DFT results

α-cristobalite SiO2(101) with 4.9 single silanols per nm², reaction O-WCl4* + H2O → O-WCl3(OH)* + HCl (co-reactant's ligand exchange; following O-H* + WCl5 → O-WCl4* + HCl; the grafted W is bonded to one O and one OH of the surface), 1.63 nm² cell by HSE06-D3(BJ)//r2SCAN+rVV10 (remark: r2SCAN+rVV10 missed its lab check on barriers; the saddle may be that of another motion) -> transition-state energy relative to the adsorbed state 1.15 eV, ΔE‡ measured from the infinitely separated reactants -0.20 eV, reverse activation energy from the adsorbed products 0.01 eV, maximum uphill energy along the full pathway through desorption, from any state to any later one 1.48 eV
bare molybdenum(110), reaction SiMe3(NMe2) → SiC4H12N* + CH3* (SiMe3(NMe2) = (dimethylamino)trimethylsilane), 1.12 nm² supercell by optB88-vdW//r2SCAN+rVV10 (remark: r2SCAN+rVV10 missed its lab check on barriers) -> ΔE‡ (from the adsorbed state) 0.62 eV, transition-state level, with the zero of energy at the separated reactants -0.53 eV
H-covered GaN(0001)-2×2 with N adatoms, reaction H(g) + H* → H2(g) (abstraction by a radical) at a surface N adatom, 1.05 nm² cell by r2SCAN+rVV10 (remark: this method missed its lab check on barriers) -> transition-state energy relative to the adsorbed state 0.31 eV, ΔE‡ measured from the infinitely separated reactants 0.27 eV, reverse activation energy from the adsorbed products 0.14 eV, maximum uphill energy along the full pathway through desorption, from any state to any later one 0.31 eV
amorphous Si2N2O surface terminated with 1.7 NH2, 3.4 OH and 3.4 NH groups per nm², reaction O-H* + MoF6 → O-MoF5* + HF, 1.18 nm² supercell by r2SCAN+rVV10 (remark: this method missed its lab check on barriers; includes a surface proton's move; its edge-sharing tetrahedra may be unusually reactive; one patch of a glass that a learned potential made; the slab has a lower form) -> ΔE‡ (from the adsorbed state) 0.75 eV
bare Cu(111), reaction C8H17S* → C8H17* + S* at a full inhibitor layer of 1-octanethiol (bound by OctSH → C8H17S* + ½ H2; 6.1 per nm²), 1.48 nm² cell by r2SCAN+rVV10 (remark: this method missed its lab check on layers' densities and losses) -> activation barrier 1.56 eV
Si(100) 2×1 with both atoms of every dimer bearing one H, etch step (*Si)SiF3 + HF(g) + NH3(g) → *SiH + NH3(g) + SiF4(g) (HF breaking the last Si-Si back bond, with NH3 as the proton's relay; once the site has reacted with 2 HF), 1.18 nm² surface cell by rev-vdW-DF2//r2SCAN+rVV10 (remark: r2SCAN+rVV10 missed its lab check on barriers; a higher saddle may lie on the way) -> forward barrier measured from an intermediate 0.58 eV, relative energy of the transition state, with the separated reactants as zero -0.27 eV, reverse activation energy from the adsorbed products 1.50 eV, effective activation energy E_a,eff (largest uphill climb from any state to a later one, desorption included) 0.64 eV
fluorinated anatase TiO2(101), with 10.3 F per nm², ligand transfer F* + TiCl4 → Cl* + TiFCl3, which hands Cl to a top Ti atom (originally bonded to 4 O and 2 F), 1.16 nm² cell by r2SCAN+rVV10 (remark: this method missed its lab check on barriers; a lower path may exist) -> ΔE‡ relative to the adsorbed state 0.76 eV, relative energy of the transition state, with the separated reactants as zero 0.37 eV, reverse activation energy from the adsorbed products 0.80 eV, effective activation energy E_a,eff (largest uphill climb from any state to a later one, desorption included) 0.76 eV
F-terminated Si0.5Ge0.5(100)-(2×1) surface with one F per dimer atom, etch step (*Ge)SiF3 → *GeF + SiF2(g) (SiF2 leaving; once the site has reacted with 2 F2), four-coordinate silicon site, initial bond distances 1.56, 1.59 and 1.59 Å to fluorine and 2.36 Å to germanium, 1.22 nm² cell by rev-vdW-DF2//r2SCAN+rVV10 (remark: r2SCAN+rVV10 missed its lab check on barriers; a lower path may exist; one random arrangement of the alloy; other bonds change too; the products lie above the transition state; the saddle covers only part of the step; the saddle may be that of another motion) -> activation energy 2.29 eV, effective activation energy E_a,eff (largest uphill climb from any state to a later one, desorption included) 2.85 eV
clean (0001) surface of Ru, reaction MoCl3* → MoCl2* + Cl* (further dissociation; following MoCl5 → MoCl4* + Cl* and then MoCl4* → MoCl3* + Cl*; the grafted Mo is bonded to four Ru of the surface), 1.01 nm² surface cell by RPBE//r2SCAN+rVV10 (remark: not checked against measurements; other bonds change too) -> forward barrier from the beginning of the reaction path 0.03 eV, reverse barrier height E_b,rev 0.85 eV
TiN(111) with a full monolayer of O at the next-layer N lattice sites and 1/3 ML H bonded to O, reaction O-H* + AlMe3 → O-AlMe2* + CH4 (AlMe3 = trimethylaluminium), 0.93 nm² supercell by rev-vdW-DF2//r2SCAN+rVV10 (remark: r2SCAN+rVV10 missed its lab check on barriers) -> ΔE‡ (from the adsorbed state) 0.18 eV, transition-state level, with the zero of energy at the separated reactants -1.28 eV
β-Si3N4(0001) at surface densities of 6.0 F nm⁻² and 6.0 NH nm⁻², etch step (*N)2SiF2 + HF(g) → (*N)SiF3 + *NH (HF breaking the Si-N back bond; once the site has reacted with 1 HF; the site also has a dative bond to *NH2), 1.50 nm² surface cell by rev-vdW-DF2//r2SCAN+rVV10 (remark: r2SCAN+rVV10 missed its lab check on barriers; a lower adsorbed state, with the proton already passed, may exist) -> intrinsic activation barrier (referenced to the adsorbed reactants) 0.94 eV
amorphous Al2O3 with 7.2 OH per nm², reaction C8H17S* → C8H16 + SH* at a full inhibitor layer of 1-octanethiol (bound by OctSH + OH* → C8H17S* + H2O; 4.5 per nm²), 1.11 nm² cell by optB88-vdW//r2SCAN+rVV10 (remark: r2SCAN+rVV10 missed its lab check on layers' densities and losses; one patch of a glass that a learned potential made; the slab has a lower form) -> activation barrier 2.17 eV, energy change of reaction, with the products still adsorbed 0.86 eV, reaction energy after desorption of the gaseous product 1.72 eV, desorption energy of the gaseous by-product 0.86 eV